First-principles data

- InGaZnO4 (amorphous), O atom (bonded to 1 In and 3 Zn; 3.25 Å from the defect) at interstitial H (charge +1; as a hydroxyl; nearest metals Ga at 2.4 Å, Zn at 2.5 Å, Zn at 2.7 Å, Zn at 2.8 Å and Ga at 2.9 Å): DFT-r2SCAN (remark: not checked against measurements; a learned potential made the glass; includes a lasting rearrangement of the glass; without the cell's charged background, about 0.2 eV higher per unit of positive charge; with the core hole its sign may differ) initial-state ΔBE(O 1s) vs. the O mean in the defect-free film -0.36 eV, initial-state contribution to the O 1s binding energy shift, referenced to the same atom with no defect present 0.29 eV